Simulation summary

formula; symmetry; theory; remark; mixing enthalpy with respect to Fm-3m Li3Sb and Fm-3m Li3Bi [meV/atom]
lithium bismuth antimonide (Li12BiSb3); Pm-3m; DFT-HSE06; doubtful: it includes the strain energy of another functional's geometry; 1.090